DFT results

We ran r2SCAN meta-GGA on Hf3Zr3C2N4 (P3m1) and found that its lattice constant a is 3.251 Å and its lattice constant c is 15.95 Å.

We ran r2SCAN meta-GGA on Pt5PdCo5Ni (Cm) (remark: doubtful: the cells may be in different spin or electronic states, so their differences needn't come from the stated change) and found that its density is 14.88 g/cm³, its mean distance to the nearest neighbour is 2.615 Å, its lattice constant a is 13.54 Å, its lattice constant b is 3.834 Å and its lattice constant c is 7.339 Å.

When Sn_Y in delafossite YCuO2 (R-3m) (1 in every 7 substituted) is calculated with OFR2, the net spin moment of the cell is 1 μB and the largest spin moment on one atom is 0.309 μB.

We ran BLYP on Co3Cu4 (Imm2) (remark: doubtful: it includes the strain energy of another functional's geometry) and found that its formation energy is 0.15 eV per atom.

We ran HSE12 on the (0 0 1) surface of Nb-Mo-Pt compound Nb6Mo5Pt (Immm) (13.5 Å slab) (remark: doubtful: it includes the strain energy of another functional's geometry) and found that its surface energy is 3.33 J/m².

When the (100) surface of Fe2Pd8Ag (C2/m) (19.8 Å film) is calculated with HSE12 (remark: doubtful: the cells may be in different spin or electronic states, so their differences needn't come from the stated change), the magnetic moment is 0.85 μB per atom.

When Pt_Pd (site 2 of 5) in Pd-Au-Sn compound Pd12AuSn3 (P4/mmm) (1 in every 24 substituted) is calculated with r2SCAN meta-GGA, the lattice constant a is 4.000 Å, the lattice constant c is 15.92 Å, the mean distance from the doped site to its 12 nearest neighbours is 2.831 Å and the change in volume per atom is 0.071 %.

We ran r2SCAN+D3(BJ) on Bi_Hf (next to 6 Te) in Hf2ZrSeTe5 (P3m1) (1 in every 8 substituted) and found that its density of states within about 0.4 eV of the Fermi level is 0.226 states/eV per atom.

We ran r2SCAN meta-GGA on Li substituting for Zn in Ba2PtCuZn6 (R-3m) (1 in 18) and found that its substitution energy is 0.10 eV.

When the Pd-Ag compound Pd5Ag (P4/mmm) is calculated with GAM, the density of states within about 0.4 eV of the Fermi level is 1.508 states/eV per atom.

When tantalum niobium nitride (Ta2NbN3) (Amm2) is calculated with r2SCAN meta-GGA (remark: doubtful: the average over energy may be far from the value at the Fermi level itself, and can even change the other way), the density of states within about 0.4 eV of the Fermi level is 0.061 states/eV per atom.

When ScTiSi (P4/nmm) is calculated with vdW-DF-cx, the volume is 17.8 Å³ per atom.